Simulation summary

Q: What does LDA (VWN) give for RbAg$_{3}$Se$_{2}$ in P$\bar{3}$m1, no. 164?
A: The hole conductivity effective mass (directional harmonic mean) is 0.523 m_e.

Task: estimate the r2SCAN+D3(BJ) result for Y$_{2}$ScInN$_{4}$ in P4/mmm, no. 123 (remark: doubtful).
Answer: hole conductivity effective mass (directional harmonic mean) 0.563 m_e

Q: What does PBEsol give for AuAlSeS in P2, no. 3?
A: The hole conductivity effective mass (directional harmonic mean) is 0.363 m_e, the G$_{H}$ is 29.95 GPa, the Young's modulus (Voigt–Reuss–Hill average) is 79.09 GPa, the maximum zone-centre phonon frequency ω$_{max}$ of the modelled cell is 428.9 cm^-1, the mixing enthalpy with respect to P2/c AuAlS$_{2}$ and P2/c AuAlSe$_{2}$ is 7.627 meV/atom and the Poisson's ratio (Hill) is 0.321.

Q: What does PBEsol give for Y2ScAu3O6 in C2/m (remark: doubtful)?
A: The hole conductivity effective mass (directional harmonic mean) is 0.449 m_e.

Task: estimate the rVV10 result for PtNiO$_{4}$ in C2/m, no. 12 (remark: doubtful: the gap is so narrow that the bands may be inverted).
Answer: hole conductivity effective mass (directional harmonic mean) 1.062 m_e

Q: What does AM05 give for LiCd$_{2}$InSe$_{4}$ in I$\bar{4}$2m, no. 121?
A: The hole conductivity effective mass (directional harmonic mean) is 0.325 m_e.

Q: What does r2SCAN give for potassium thioantimonite (K$_{3}$SbS$_{3}$) in R3m, no. 160 (remark: doubtful)?
A: The hole conductivity effective mass (directional harmonic mean) is 4.664 m_e.

Task: estimate the r2SCAN+rVV10 result for PbHgBr$_{2}$I$_{2}$ in C2/m, no. 12 (remark: doubtful).
Answer: hole conductivity effective mass (directional harmonic mean) 0.692 m_e

Q: What does LDA give for calcium disulfide (CaS$_{2}$) in I4/mcm, no. 140?
A: The hole conductivity effective mass (directional harmonic mean) is 0.417 m_e, the G$_{H}$ is 42.74 GPa, the Young's modulus (Voigt–Reuss–Hill average) is 106.2 GPa, the elastic constant C$_{11}$ is 118.5 GPa and the elastic constant C$_{12}$ is 73.36 GPa.

Task: estimate the PBEsol result for LiYRhP in F$\bar{4}$3m, no. 216.
Answer: hole conductivity effective mass (directional harmonic mean) 0.316 m_e, G$_{H}$ 31.70 GPa, Young's modulus (Voigt–Reuss–Hill average) 87.39 GPa, elastic constant C$_{11}$ 162.2 GPa and elastic constant C$_{12}$ 98.48 GPa

Task: estimate the r2SCAN+D3(BJ)+SOC result for InAl$_{2}$GaP$_{2}$Sb$_{2}$ in Pm, no. 6.
Answer: hole conductivity effective mass (directional harmonic mean) 0.234 m_e

Task: estimate the PBEsol result for Cd3SeSTe in #20.
Answer: hole conductivity effective mass (directional harmonic mean) 0.153 m_e, G$_{H}$ 15.27 GPa, Young's modulus (Voigt–Reuss–Hill average) 41.60 GPa, maximum zone-centre phonon frequency ω$_{max}$ of the modelled cell 263.9 cm^-1, mixing enthalpy with respect to I$\bar{4}$m2 Cd$_{3}$Se$_{2}$Te and I$\bar{4}$m2 Cd$_{3}$S$_{2}$Te 0.364 meV/atom and Poisson's ratio (Hill) 0.363

Task: estimate the r2SCAN+D3(BJ) result for YGaTe$_{3}$ in Cmc2$_{1}$, no. 36.
Answer: hole conductivity effective mass (directional harmonic mean) 0.365 m_e

Task: estimate the WC result for Al$_{3}$P$_{2}$As in I$\bar{4}$m2, no. 119.
Answer: hole conductivity effective mass (directional harmonic mean) 0.305 m_e

Q: What does TASK give for Zn2Hg2SSeTe2 in #35?
A: The hole conductivity effective mass (directional harmonic mean) is 0.177 m_e.

Task: estimate the r2SCAN result for Cs2La2ZnCdS6 in Amm2 (remark: doubtful).
Answer: hole conductivity effective mass (directional harmonic mean) 0.949 m_e